{"formula": "alpha-Al2O3", "sg": "R-3c", "case": "Co on Al's site, in its lowest form at each charge", "xc": "DFT-HSE06", "remark": "the supercell may bias an open shell's anisotropy; not checked against measurements", "∂E^f/∂ε_biax, (001) plane, tensile ε > 0, q = +1, EF = VBM [meV/%]": 78, "formation energy change per unit tensile strain under [100] uniaxial stress, q = +1, EF at the valence band maximum [meV/%]": 27}
{"formula": "baddeleyite-type HfO2", "case": "Mn_Hf, ground-state structure at each charge state q", "xc": "DFT-HSE06", "remark": "the supercell may bias an open shell's anisotropy; not checked against measurements", "∂E^f/∂ε_biax, (001) plane, tensile ε > 0, q = -1, EF = VBM [meV/%]": 11, "formation energy change per unit tensile strain under [100] uniaxial stress, q = -1, EF at the valence band maximum [meV/%]": -36}
{"formula": "InGaZnO4", "sg": "No. 10", "case": "Li_Zn–F_O, ordered cations, ground-state configuration in each charge state", "xc": "HSEsol", "remark": "the supercell may bias an open shell's anisotropy; not checked against measurements", "∂E^f/∂ε_biax, (001) plane, tensile ε > 0, q = +2, EF = VBM [meV/%]": 62, "formation energy change per unit tensile strain under [100] uniaxial stress, q = +2, EF at the valence band maximum [meV/%]": -5}
{"formula": "beta-Ga2O3", "sg": "No. 12", "case": "Li_Ga–Cl_O, ground-state structure at each charge state q", "xc": "DFT-r2SCAN", "remark": "the supercell may bias an open shell's anisotropy; not checked against measurements", "∂E^f/∂ε_biax, (001) plane, tensile ε > 0, q = +1, EF = VBM [meV/%]": -217, "formation energy change per unit tensile strain under [100] uniaxial stress, q = +1, EF at the valence band maximum [meV/%]": -79}
{"formula": "HfZrO4", "sg": "No. 7", "case": "Si_Hf, ordered alloy, ground-state structure in each charge state", "xc": "DD-r2SCAN", "remark": "the supercell may bias an open shell's anisotropy; not checked against measurements", "∂E^f/∂ε_biax, (001) plane, tensile ε > 0, q = -1, EF = VBM [meV/%]": -72, "formation energy change per unit tensile strain under [100] uniaxial stress, q = -1, EF at the valence band maximum [meV/%]": -1}
{"formula": "bixbyite In2O3", "sg": "No. 206", "case": "O_i–Si_In, ground-state structure at each charge state q", "xc": "DFT-r2SCAN", "remark": "the supercell may bias an open shell's anisotropy; not checked against measurements", "lower bound over defect orientations of the formation energy change per unit tensile biaxial strain in the (001) plane, charge +2, Fermi level at VBM [meV/%]": 12, "biaxial strain coefficient of the defect formation energy ((001) plane, tensile positive), highest value over all orientations, charge state +2, Fermi energy at the valence-band edge [meV/%]": 65, "rate of change of the formation energy with uniaxial-stress tensile strain along [110], q = +2, Fermi energy at the valence band edge, lowest value over orientations [meV/%]": -81, "max. dE_f/dε over orientations (uniaxial stress ∥ [110], tensile ε > 0, q = +2, EF = E_VBM) [meV/%]": 94}
{"formula": "MgO", "sg": "Fm-3m", "case": "N on O's site next to a vacancy of Mg, in its lowest form at each charge", "xc": "DD-r2SCAN", "remark": "the supercell may bias an open shell's anisotropy; not checked against measurements", "lower bound over defect orientations of the formation energy change per unit tensile biaxial strain in the (001) plane, charge -1, Fermi level at VBM [meV/%]": -125, "biaxial strain coefficient of the defect formation energy ((001) plane, tensile positive), highest value over all orientations, charge state -1, Fermi energy at the valence-band edge [meV/%]": -59, "rate of change of the formation energy with uniaxial-stress tensile strain along [110], q = -1, Fermi energy at the valence band edge, lowest value over orientations [meV/%]": -97, "max. dE_f/dε over orientations (uniaxial stress ∥ [110], tensile ε > 0, q = -1, EF = E_VBM) [meV/%]": -20}
{"formula": "beta-Si3N4", "case": "Vac_Si–Vac_N, ground-state structure at each charge state q", "xc": "DD-r2SCAN", "remark": "the supercell may bias an open shell's anisotropy; not checked against measurements", "slope of the defect formation energy versus biaxial strain in the (001) plane (tensile positive) for charge state 0 [meV/%]": -184, "dE_f/dε for uniaxial stress ∥ [100] (ε > 0 in tension, q = 0, min. over orientations) [meV/%]": -127, "dE_f/dε for uniaxial stress ∥ [100] (ε > 0 in tension, q = 0, max. over orientations) [meV/%]": 7}
{"formula": "α-quartz SiO2", "case": "Pt_Si, ground-state structure at each charge state q", "xc": "HSEsol", "remark": "the spin is unsure; the supercell may bias an open shell's anisotropy; not checked against measurements", "∂E^f/∂ε_biax, (001) plane, tensile ε > 0, q = +1, EF = VBM [meV/%]": 71, "rate of change of the formation energy with uniaxial-stress tensile strain along [100], q = +1, Fermi energy at the valence band edge, lowest value over orientations [meV/%]": -9, "max. dE_f/dε over orientations (uniaxial stress ∥ [100], tensile ε > 0, q = +1, EF = E_VBM) [meV/%]": 54}
{"formula": "rutile GeO2", "sg": "P42/mnm", "case": "Ga on Ge's site, in its lowest form at each charge", "xc": "DD-r2SCAN", "remark": "the supercell may bias an open shell's anisotropy; not checked against measurements", "slope of the defect formation energy versus biaxial strain in the (001) plane (tensile positive) for charge state 0 [meV/%]": -83, "strain derivative of the defect formation energy under uniaxial tension along [100], charge state 0 [meV/%]": -22}